Compound & Symmetry & Method & Remark & Formation energy from the elements [eV atom⁻¹] \\
\hline
Cs$_2$K$_2$Fe$_3$O$_6$ & No. 12 & PBE+U & - & -1.6 \\
BaVCrO4 & Pmmn & PBE+U & - & -2.7 \\
BaCr$_2$P$_2$O$_{10}$ & No. 70 & PBE+U & - & -2.6 \\
Y$_2$AsPS$_8$ & No. 119 & DFT-PBEsol & - & -0.9 \\
ilmenite-type MgSnO$_3$ & - & DFT-PBE & - & -2.1 \\
Ga7AlP3As5 & Cm & DFT-r2SCAN & doubtful: it includes the strain energy of another functional's geometry & -0.5 \\
SrFeNO$_2$ & No. 123 & AM05 & - & -1.4 \\
La$_2$TiN$_2$S$_2$ & No. 187 & DFT-PBE & - & -1.2 \\
Mg2HfTiO6 & P4/mmm & DFT-PBEsol & - & -2.7 \\
CdSnHg$_2$S$_4$ & No. 47 & DFT-PBEsol & - & -0.3 \\
CsYSn2O6 & I-42m & DFT-PBE & - & -1.7 \\
Sn2SbBr & P-6m2 & DFT (LDA) & doubtful: it includes the strain energy of another functional's geometry & -0.3 \\
Sn$_2$SbTaO$_6$ & No. 25 & r2SCAN+rVV10 & - & -1.8 \\
Li2TaNbO6 & R-3 & DFT-PBE & doubtful: it includes the strain energy of another functional's geometry & -2.7 \\
AgBeP & No. 129 & DFT (LDA) & doubtful: it includes the strain energy of another functional's geometry & 0.0 \\
Li2SnWO6 & R3 & DFT-PBEsol & - & -2.1 \\